clean W(110), SiH2I2 adsorbed on a full inhibitor layer of aniline (bound by aniline → C6H6N* + ½ H2; 2.7 per nm²), less one molecule per cell,, cell footprint 1.48 nm² | rev-vdW-DF2//r²SCAN+rVV10 (remark: not checked against measurements) | molecular adsorption energy (negative if bound) -3.53 eV
amorphous HfO2 with 6.7 OH per nm², dichlorodimethylsilane adsorbed, 1.19 nm² cell | ωB97M-V//r²SCAN+rVV10 (remark: not checked against measurements; includes a rearrangement of the surface; one patch of a glass that a learned potential made; the adsorbed molecule has a nearly broken bond) | molecular adsorption energy (negative if bound) -0.95 eV
pristine (100) surface of TiN, Mo(CO)6 adsorbed on a full inhibitor layer of CF3COOH (bound by CF3COOH → C2O2F3* + ½ H2; 5.6 per nm²), less one molecule per cell,, cell footprint 1.78 nm² | optB88-vdW//r²SCAN+rVV10 (remark: not checked against measurements) | molecular adsorption energy (negative if bound) -0.88 eV
clean Ru(0001), H2 adsorbed on a full inhibitor layer of 1,3-dimethylimidazol-2-ylidene (bound by IMe → C5H7N2* + ½ H2; 3.8 per nm²), cell footprint 1.57 nm² | r²SCAN+rVV10 (remark: this method missed its lab check on layers' densities and losses) | molecular adsorption energy (negative if bound) -0.06 eV
amorphous SiO2 with 4.1 OH per nm², dicarbonyl(methylcyclopentadienyl)(nitrosyl)molybdenum adsorbed on a full inhibitor layer of (dimethylamino)trimethylsilane (bound by SiMe3(NMe2) + H* → SiC3H9* + C2H7N; 2.8 per nm²), 1.45 nm² cell | optB88-vdW//r²SCAN+rVV10 (remark: not checked against measurements; one patch of a glass that a learned potential made; the slab has a lower form) | molecular adsorption energy (negative if bound) -0.77 eV